Computed values

When a rhombohedral TlRb2CsAt4(01-15) slab [R-3m, rhombohedral] is calculated with r²SCAN+rVV10, the γ_surf is 0.21 J/m².

When rhombohedral Ti2CN [R-3m, rhombohedral] is calculated with r2SCAN, the formation enthalpy is -1.50 eV/atom.